According to RPBE//r2SCAN+rVV10, the reaction Cu(CH3CN)* + Cl* → Cu vacancy + CuCl(CH3CN)(g) at a top Cu atom (originally bonded to 3 Cl) on CuCl (110) (1.60 nm^2 surface supercell) (remark: not checked against measurements; the whole slab distorted, so it may not be the real surface) has a desorption energy of the etch product of 0.16 eV.

According to rev-vdW-DF2//r2SCAN+rVV10, the reaction Hf(Me2amd)3* + F* → Hf vacancy + HfF(Me2amd)3(g) (Me2amd = N,N'-dimethylacetamidinate) at a top Hf atom (originally bonded to 6 F; already out on the surface, 6.3 Å from its lattice site) on surface-fluorinated monoclinic HfO2(-111) (F coverage: 18.3 atoms/nm²) (rebuilt surface geometry, in-plane cell area 1.31 nm²) (remark: not checked against measurements; the surface has many rebuilt forms, and lower ones may exist; the surface is metastable, as it has a lower form) has a desorption energy of the etch product of 3.19 eV.

According to rev-vdW-DF2//r2SCAN+rVV10, the reaction Al(OiPr)3* → Al vacancy + Al(OiPr)3(g) at a top Al atom (originally bonded to 3 O and 3 F) on fluorinated α-Al2O3(0001), with 15.3 F per nm² (1.37 nm² cell) (remark: not checked against measurements; a state may be metastable) has a desorption energy of the etch product of 2.68 eV.

At the r2SCAN+rVV10 level, the reaction SnBr2* + 2 F* → Sn vacancy + SnF2Br2(g) at a top Sn atom (originally bonded to 6 F) on SnF4 (001) (1.65 nm^2 surface supercell) (remark: not checked against measurements; a state may be metastable) shows a desorption energy of the etch product of 3.26 eV.

At the HSE06-D3(BJ)//r2SCAN+rVV10 level, the reaction AlH3* → Al vacancy + AlH3(g) at a top Al atom (originally bonded to 6 F) on α-AlF3(01-12) at its sixfold-coordinated site (1.92 nm^2 surface supercell) (remark: not checked against measurements) shows a desorption energy of the etch product of 4.23 eV.

At the r2SCAN+rVV10 level, the reaction Zr(NMe3)* + 4 F* → Zr vacancy + ZrF4(NMe3)(g) at a top Zr atom (originally bonded to 6 F) on β-ZrF4 (100) surface (1.54 nm^2 surface supercell) (remark: not checked against measurements) shows a desorption energy of the etch product of 4.00 eV.

At the HSE06-D3(BJ)//r2SCAN+rVV10 level, the reaction YI3* → Y vacancy + YI3(g) at a top Y atom (originally bonded to 3 O and 3 F) on Y2O3(111) (bixbyite, Ia-3, fluorinated surface, 3.1 F/nm²) (1.94 nm^2 surface supercell) (remark: not checked against measurements; a state may be metastable) shows a desorption energy of the etch product of 8.82 eV.

At the HSE06-D3(BJ)//r2SCAN+rVV10 level, the reaction Ga(tfac)* + 2 F* → Ga vacancy + GaF2(tfac)(g) (tfac = trifluoroacetylacetonate) at a top Ga atom (originally bonded to 5 F) on GaF3(01-12), fivefold site (2.01 nm^2 surface supercell) (remark: not checked against measurements) shows a desorption energy of the etch product of 4.28 eV.

At the r2SCAN+rVV10 level, the reaction Mn(en)* + 2 Cl* → Mn vacancy + MnCl2(en)(g) (en = ethylenediamine) at a top Mn atom (originally bonded to 5 Cl) on MnCl2(10-14) (1.58 nm² cell) (remark: not checked against measurements) shows a desorption energy of the etch product of 2.66 eV.

According to RPBE//r2SCAN+rVV10, the reaction Sc(PMe3)* + 3 F* → Sc vacancy + ScF3(PMe3)(g) at a top Sc atom (originally bonded to 6 F) on ScF3(100) at its sixfold site (1.62 nm² cell) (remark: not checked against measurements; a state may be metastable; includes a rearrangement of the surface; the vacancy's form may be peculiar to r2SCAN+rVV10) has a desorption energy of the etch product of 3.59 eV.

At the HSE06-D3(BJ)//r2SCAN+rVV10 level, the reaction Hf(CH3)3* + F* → Hf vacancy + HfF(CH3)3(g) at a top Hf atom (originally bonded to 6 F) on HfF4(-111) (1.78 nm² cell) (remark: not checked against measurements) shows a desorption energy of the etch product of 2.10 eV.

According to ωB97M-V//r2SCAN+rVV10, the reaction Hf(acnac)3* + Cl* → Hf vacancy + HfCl(acnac)3(g) (acnac = 4-iminopent-2-en-2-olate) at a top Hf atom (originally bonded to 4 O and 3 Cl) on chlorinated monoclinic HfO2(-111), with 9.2 Cl per nm² (1.31 nm² cell) (remark: not checked against measurements; includes the strain of a crowded layer; may include a rearrangement of the surface) has a desorption energy of the etch product of 2.70 eV.